Calculated properties

Compound; Case; Functional; Remark; Shortest bond from adsorbate O to surface Mo [Å]
incoming O atom adsorbed on Mo(110) with 11.4 O per nm² already on the surface; surface cell area 1.75 nm²; rev-vdW-DF2; the layer rearranges into a lower form than its reference; 1.98